Calculated properties

compound; symmetry; case; functional; substitutional energy [eV]
triclinic ordered Si₀.₇₅Ge₂.₂₅N₄; P1; Sn substitutional on Ge (Sn_Ge) (site 2 of 9), 1 of 9 replaced; SevenNet-l3i5 (machine-learned potential); 1.3
ZrNi2; Fd-3m; Hf substituting for Zr, 1 in 8; PET-OMAD-S (machine-learned potential); -0.2